Calculated properties

Crystal  Space group  Functional  Remark  Debye temperature from elastic wave velocities [K]
tetragonal TiAg  P4/mmm  PBEsol  -  298.4
cubic Mn3Si (trimanganese silicide)  Pm-3n  PBEsol  doubtful  585.3
tetragonal NbFe2Al  P4/mmm  PBEsol  -  538.6
tetragonal YGeTaO6  P4_2nm  r2SCAN  -  553.9
SiSn  P63mc  PBEsol  -  320.8
tetragonal CdMoIr2  P4/mmm  PBEsol  -  357.5
tetragonal Nb2Al  I4/mmm  PBEsol  -  370.2
BaSnCl4  P4/mmm  r2SCAN  -  181.4